According to r²SCAN, tetragonal Ge1 Mg2 Rh4 Ti1 (No. 123) has a Ti-site Vzz of 0.65 ×10²¹ V/m², a η of the EFG at Ti of 0.00, a Ti quadrupolar coupling magnitude of 3.88 MHz, a maximum titanium nuclear quadrupole resonance (NQR) frequency of 0.831 MHz, a Rh-site Vzz of 2.76 ×10²¹ V/m² and a η of the EFG at Rh of 0.56.